Calculations on a polar o-phase (Pca21) ZrO2 (001) film with 4 layers of metal ions and vacuum on both sides (P along c, 1 F⁻ adsorbed on the P+ surface and 1 F substituting for O on the P− surface per 27 Å²) with r2SCAN+rVV10 (remark: not checked against measurements) yield a surface energy (mean of both faces, relative to the crystal and free HF and H2O at 0 K) of 1.2 J m⁻², an E − E_ref (ref.: bulk monoclinic P21/c with isolated HF and H2O at 0 K) of 526.1 meV per cation, a ΔE_bulk of the parent phase relative to the m-phase (P21/c) of 34.8 meV per cation and an E_vac at the face with positive polarisation charge referenced to E_vac at the face with negative polarisation charge of -1.13 eV. Calculations on an unsupported 8-cation-layer Hf0.5Zr0.5O2 (011) slab cleaved from the monoclinic P21/c phase (alternating Hf/Zr planes, under +1.5% in-plane biaxial strain, no adsorbates) with r2SCAN+rVV10 (remark: not checked against measurements) yield a surface energy (mean of both faces, relative to the equally strained crystal) of 1.8 J m⁻², an excess energy over the strain-free bulk monoclinic polymorph (P21/c) of 566.1 meV per cation, a bulk energy difference ΔE (equally strained parent crystal minus unstrained monoclinic P21/c) of 14.8 meV per cation and an unsigned vacuum potential jump ΔV_vac between opposite faces of 0.04 eV. Calculations on an unsupported 4-cation-layer HfO2 (100) slab cleaved from the monoclinic P21/c phase (before adsorption) with HSE06 on r2SCAN+rVV10 geometries (remark: not checked against measurements) yield a surface energy (mean of both faces) of 1.8 J m⁻², an E_rel (reference: bulk monoclinic P21/c) of 771.0 meV per cation and an unsigned vacuum potential jump ΔV_vac between opposite faces of 0.00 eV.